Task: estimate the PBEsol result for TiZnAl [P-6m2] (remark: without LO-TO splitting).
Answer: highest zone-center phonon 361 cm-1

Q: What does LDA give for MgPtSi [F-43m] (remark: without LO-TO splitting)?
A: The highest zone-center phonon is 314 cm-1.

Q: What does MACE-MPA-0 (machine-learned potential) give for trigonal Cd2 Hg1 S1 Se2 [P3m1] (remark: without LO-TO splitting)?
A: The highest zone-center phonon is 236 cm-1.

Q: What does r2SCAN+D3(BJ) give for trigonal Ge2 S3 Se3 Sn1 [P3m1] (remark: without LO-TO splitting)?
A: The highest zone-center phonon is 371 cm-1.

Task: estimate the PBEsol result for monoclinic Au1 Cu1 I4 Rb1 Tl1 [C2] (+0.5% uniaxial strain along [100]) (remark: without LO-TO splitting).
Answer: highest zone-center phonon 250 cm-1

Task: estimate the PBEsol result for La4Cu3Zn [P4/mmm] (at 8 GPa) (remark: without LO-TO splitting).
Answer: highest zone-center phonon 150 cm-1

Q: What does r²SCAN give for K2CuIrH6 [P-3m1] (+1% biaxial strain in the (0001) plane, other dimensions held) (remark: without LO-TO splitting)?
A: The highest zone-center phonon is 1967 cm-1.

Task: estimate the r²SCAN result for rhombohedral Ba1 Ir2 Ru1 [R3m] (remark: without LO-TO splitting).
Answer: highest zone-center phonon 180 cm-1

Task: estimate the r²SCAN result for monoclinic Br4 In1 K1 Rb2 [P2/m] (+2% uniaxial strain along [001]) (remark: without LO-TO splitting).
Answer: highest zone-center phonon 119 cm-1

Q: What does SG4 give for Cu3Au-type Pd₃Sn (remark: without LO-TO splitting)?
A: The highest zone-center phonon is 209 cm-1.

Q: What does r²SCAN give for Ni3C [R-3c] (+1% uniaxial strain along [11-20]) (remark: without LO-TO splitting)?
A: The highest zone-center phonon is 687 cm-1.

Task: estimate the PBEsol result for CsRbBr2F2 [I4mm] (at 2 GPa) (remark: without LO-TO splitting).
Answer: highest zone-center phonon 306 cm-1

Task: estimate the PBEsol result for rhombohedral Al1 In1 N4 Sc2 [R3̄m] (-1.5% biaxial strain in the (0001) plane) (remark: without LO-TO splitting).
Answer: highest zone-center phonon 692 cm-1

Task: estimate the PBEsol result for trigonal In2 Ni1 Pd3 [P3̄m1] (remark: without LO-TO splitting).
Answer: highest zone-center phonon 199 cm-1

Q: What does PET-OMat-S (machine-learned potential) give for tetragonal Cr1 Ta3 [P4/mmm] (+1% biaxial strain in the (100) plane) (remark: without LO-TO splitting)?
A: The highest zone-center phonon is 246 cm-1.

Task: estimate the PET-OMat-S (machine-learned potential) result for hexagonal Co1 Cu2 [P6̄2m] (remark: without LO-TO splitting).
Answer: highest zone-center phonon 258 cm-1